Formula  Space group  Method  Result
Mo14NbTa  No. 65  DFT (r2SCAN)  permittivity at 633 nm (ε1) -0.05; permittivity at 633 nm (ε2) 29
Ti3Zn  Pmmn  DFT (r2SCAN)  reflectance (450 nm) 55 %; reflectance (550 nm) 57 %; reflectance (633 nm) 58 %; reflectance (650 nm) 58 %
ZnAu8Ag2  No. 12  DFT (r2SCAN)  states at the Fermi level per eV per atom of its element (Ag 4d) 0.048; states at the Fermi level per eV per atom of its element (Au 5d) 0.074; states at the Fermi level per eV per atom of its element (Zn 3d) 0.005
AgBaTeF  No. 129  r2SCAN+rVV10  electron mass (in the ab plane) 0.30 m_e; electron mass (along c) 0.39 m_e
WGa12Al6  R-3  DFT (r2SCAN)  wavelength (dip in reflectance) 420 nm; reflectance (dip in reflectance) 69 %
Dy2RbCl7  No. 62  r2SCAN+rVV10  distance to the next valence band 0.00 eV
ZrAs2  P4/nmm  DFT (r2SCAN)  interband ε2 (0.5 eV) 31; interband ε2 (0.75 eV) 23; interband ε2 (1 eV) 11; interband ε2 (1.25 eV) 9.2; interband ε2 (1.5 eV) 16; interband ε2 (2 eV) 26
Ni12Sc2Ge7  No. 174  DFT (r2SCAN)  plasma frequency 2.11 eV; rms Fermi velocity 2.48 ×10⁵ m/s; resistivity times mean free path 29.0 ×10⁻¹⁶ Ω m²; lowest plasma frequency 1.85 eV; highest plasma frequency 2.56 eV; resistivity times mean free path along best axis 21.9 ×10⁻¹⁶ Ω m²